| formula | system | functional | remark | result |
|---|---|---|---|---|
| dissociation of adsorbed N(CH3)2 into adsorbed CH3NCH2 and H on Mo/N-terminated β-Mo2N(001) | - | RPBE//rev-vdW-DF2 | not checked against measurements | reaction energy E_rxn, non-interacting separate adsorbates -0.36 eV |
| dissociation of adsorbed H2O into adsorbed OH and H on O-precovered Ir(111) (5.8 O atoms per nm²) | surface cell area 1.03 nm² | r2SCAN+rVV10//rev-vdW-DF2 | not checked against measurements | reaction energy E_rxn, non-interacting separate adsorbates 0.47 eV |
| surface reaction SiHN(C(CH3)(NCH3))(CH3)(ads) → SiN(C(CH3)(NCH3))(CH3)(ads) + H(ads) on Rh(111) | - | rev-vdW-DF2 | not checked against measurements | reaction energy E_rxn, non-interacting separate adsorbates -0.19 eV |
| *CH2CCHCH → *CHCHCCH + *H over Ru(10-15) | - | optB88-vdW//rev-vdW-DF2 | not checked against measurements | reaction energy E_rxn, non-interacting separate adsorbates -0.19 eV |
| the reaction AlH(CH3)2* + Ti(CH3)Cl3* → AlH(CH3)2Cl* + Ti(CH3)Cl2* on Al-terminated γ-TiAl(110) | - | rev-vdW-DF2 | this method puts whole depositions too far uphill; a bond is so stretched that an adsorbate may be little more than its pieces | reaction energy E_rxn, non-interacting separate adsorbates 0.36 eV |
| a-Si3N4 with 4.3 NH2/nm² and 4.3 NH/nm² | reaction Ru(dmbd)(CO)3 → Ru(dmbd)(CO)2* + CO (Ru(dmbd)(CO)3 = tricarbonyl(2,3-dimethylbutadiene)ruthenium) at a full inhibitor layer of acetic acid (bound by AcOH + NH2* → C2H3O2* + NH3; 4.3 per nm²), less one molecule per cell,, 1.16 nm² supercell | r2SCAN+rVV10 | not checked against measurements; its edge-sharing tetrahedra may be unusually reactive; one patch of a glass that a learned potential made; the separated products may be too high; the slab has a lower form | overall energy change of reaction from isolated reactants to isolated products 0.65 eV |
| the reaction SiHF* → SiF* + H* on Mo(111) | - | rev-vdW-DF2 | not checked against measurements | reaction energy E_rxn, non-interacting separate adsorbates -0.28 eV |
| α-cristobalite SiO2(101) with 4.9 Si-H per nm² | reaction BuSH → SBu* + H* (by S-H scission, opening one of the surface's Si-O bonds; BuSH = butanethiol), 1.63 nm² cell | ωB97M-V//r2SCAN+rVV10 | not checked against measurements | reaction energy to the adsorbed products, relative to the separated reactants 0.93 eV |
| Si3H8* + I* → SiH3SiH2SiH2* + HI* on Si-terminated tetragonal MoSi2(112) | - | RPBE//rev-vdW-DF2 | not checked against measurements | reaction energy E_rxn, non-interacting separate adsorbates 0.68 eV |
| loss of one H atom from adsorbed C2H5 to the Ni/Si-terminated NiSi(111) surface, leaving C2H4* and H* | - | RPBE//rev-vdW-DF2 | not checked against measurements | reaction energy E_rxn, non-interacting separate adsorbates -0.04 eV |
| reaction iPr-amd* → CH3CH(CH3)NC(CH2)NCH(CH3)CH3* + H* on Si-terminated NiSi2(111) | iPr-amd: N,N'-diisopropylacetamidinate | optB88-vdW//rev-vdW-DF2 | not checked against measurements | reaction energy E_rxn, non-interacting separate adsorbates 0.08 eV |
| elementary step COH* → OH* + C* on CoSi2(110) with mixed Co/Si termination | - | r2SCAN+rVV10//rev-vdW-DF2 | not checked against measurements | reaction energy E_rxn, non-interacting separate adsorbates -0.98 eV |
| Si(100)(2×1)-Br, one Br atop each dimer atom | etch step (*Si)2(*SiBr)SiBr + Br2(g) → (*Si)2SiBr2 + *SiBr2 (Br2 breaking the Si-Si dimer bond), 1.18 nm² surface cell | HSE06-D3(BJ)//r2SCAN+rVV10 with a ωB97M-V cluster correction | not checked against measurements; a ligand bridges two atoms, which the equation doesn't show | reaction energy from the separated reactants to the product -0.06 eV |
| (110)-oriented niobium with a clean surface | etch step XeF2(g) → F (on 3 Nb) + XeF (on 3 Nb) (XeF2 breaking its Xe-F bond), 1.23 nm² surface cell | rev-vdW-DF2//r2SCAN+rVV10 | not checked against measurements | reaction energy from the separated reactants to the product -4.28 eV |
| amorphous HfO2 with 6.7 OH per nm² | reaction BuPO3H2 → PC4H10O3* + H* (BuPO3H2 = butylphosphonic acid), 1.19 nm² cell | rev-vdW-DF2//r2SCAN+rVV10 | not checked against measurements; one patch of a glass that a learned potential made | reaction energy to the adsorbed products, relative to the separated reactants -2.15 eV |
| reaction MoCl2* + H* → MoCl* + HCl* on Si-terminated Mo5Si3(110) | - | RPBE//rev-vdW-DF2 | this method puts whole depositions too far uphill | reaction energy E_rxn, non-interacting separate adsorbates 1.47 eV |
| clean (0001) facet of Co | reaction Mo(MeCp)(CO)2(NO) → O* + C8H7MoNO2* (Mo(MeCp)(CO)2(NO) = dicarbonyl(methylcyclopentadienyl)(nitrosyl)molybdenum), 0.84 nm² supercell | r2SCAN+rVV10 | not checked against measurements; other bonds change too | reaction energy from the separated reactants to the adsorbed products, with the surface annealed -5.43 eV |
| the reaction CH2OH* → CHOH* + H* on Co/Si-terminated CoSi(100) | - | r2SCAN+rVV10//rev-vdW-DF2 | not checked against measurements; the slab's lower magnetic state isn't used | reaction energy E_rxn, non-interacting separate adsorbates 0.26 eV |
| clean (110) facet of W | reaction MoOCl4 → MoOCl3* + Cl* at a full inhibitor layer of 3-hexyne (bound by hexyne → C6H9* + ½ H2; 3.4 per nm²), less one molecule per cell,, 1.48 nm² supercell | optB88-vdW//r2SCAN+rVV10 | not checked against measurements; its electronic state is in doubt | reaction energy to the adsorbed products, relative to the separated reactants -4.88 eV |
| 4H-SiC(000-1), otherwise H-terminated | reaction SiHCl(g) → SiHCl* (addition to dangling bonds; the Si atom bridges the two sites) at two neighbouring top atoms (bare C and bare C), 0.98 nm² surface cell | rev-vdW-DF2//r2SCAN+rVV10 | not checked against measurements | reaction energy relative to the separated reactants -4.67 eV |
| reaction AlH2(N(CH3)3)* → AlH(N(CH3)3)* + H* on Al-terminated θ-CuAl2(001) | - | r2SCAN+rVV10//rev-vdW-DF2 | this method puts whole depositions too far uphill | reaction energy E_rxn, non-interacting separate adsorbates 0.39 eV |
| carbon-doped oxide (SiCOH) with one CH3 for every three Si (amorphous Si30C10O55H30 model) | reaction Si-CH3 + NH3 → Si-NH2 + CH4 of one molecule with one Si-CH3 bond, lowest of all such bonds tested | r2SCAN on r2SCAN+rVV10 geometries | the same calculation in r2SCAN+rVV10 missed its lab check on reaction energies; the glass is a bond-switching model | reaction energy (relative to the gas-phase molecule and pristine glass, by-product in the gas phase, negative if exothermic) -0.89 eV |
| amorphous Al2O3 with 7.2×10¹⁴ OH/cm² | reaction [C6H13S]* + MoCl5 → Cl* + [C6H13S]MoCl4 at a full inhibitor layer of hexanethiol (bound by HexSH + OH* → C6H13S* + H2O; 4.5 per nm²), 1.11 nm² supercell | r2SCAN+rVV10 | not checked against measurements; one patch of a glass that a learned potential made; the separated products may be too high; the slab has a lower form | overall energy change of reaction from isolated reactants to isolated products -0.26 eV |
| the reaction CH3OH* → CH3* + OH* on Al-terminated RuAl(100) | - | r2SCAN+rVV10//rev-vdW-DF2 | not checked against measurements | reaction energy E_rxn, non-interacting separate adsorbates -1.55 eV |
| non-crystalline Si2N2O | reaction Si-N + HF → Si-F + H-N of one molecule with one Si-N bond, cleavage of one typical 1.75 Å bond between the attacked Si (bonded to 2 O, 2 N) and N (bonded to 3 Si, at 131° and 132° to the cleaved bond) | r2SCAN+rVV10 | this method missed its lab check on reaction energies; a learned potential made the glass | energy of the product minus that of the free molecule plus the empty glass -0.13 eV |
| bare anatase TiO2(101) | etch step *OH + *OH → *O + H2O(g) (H2O forming from OH and a neighbouring OH; once the site has reacted with 2 HF), 1.16 nm² cell | HSE06-D3(BJ)//r2SCAN+rVV10 | not checked against measurements; the initial surface may have a lower form | ΔEr for forming the separated products 1.14 eV; energy of reaction to the adsorbed products, desorption energy not included 0.34 eV |
| the reaction AlH(N(CH3)3)* → Al(N(CH3)3)* + H* on Al-terminated Al3Ti(110) | - | RPBE//rev-vdW-DF2 | this method puts whole depositions too far uphill | reaction energy E_rxn, non-interacting separate adsorbates 0.11 eV |
| dissociation of adsorbed CH3N into adsorbed CH3 and N on Si/Ti-terminated C54 TiSi2(131) (a < b < c setting) | - | r2SCAN+rVV10//rev-vdW-DF2 | not checked against measurements | reaction energy E_rxn, non-interacting separate adsorbates -0.32 eV |
| O atom transfer from adsorbed WO2Cl2 to the Si-terminated (112) surface of tetragonal WSi2, leaving WOCl2* | - | r2SCAN+rVV10//rev-vdW-DF2 | this method puts whole depositions too far uphill; the surface itself rearranges | reaction energy E_rxn, non-interacting separate adsorbates -0.05 eV |
| the reaction Ir(acac)* + H* → Ir* + Hacac* on Al/Ir-terminated IrAl(110) | Hacac: acetylacetone (enol), acac: acetylacetonate | rev-vdW-DF2 | this method puts whole depositions too far uphill | reaction energy E_rxn, non-interacting separate adsorbates 0.60 eV |
| CH3CH(CH2)CH3* → CH3C(CH2)CH3* + H* on the Al-terminated Al3Ta(110) surface | - | r2SCAN+rVV10//rev-vdW-DF2 | not checked against measurements | reaction energy E_rxn, non-interacting separate adsorbates 0.74 eV |
| glassy phosphosilicate network of composition Si32P4O74 with 0.125 P atoms per Si | reaction P-O + H2O → P-OH + H-O of one molecule with one P-O bond, lowest of all such bonds tested | r2SCAN+rVV10 | this method missed its lab check on reaction energies; the glass is a bond-switching model | energy of the product minus that of the free molecule plus the empty glass -0.83 eV |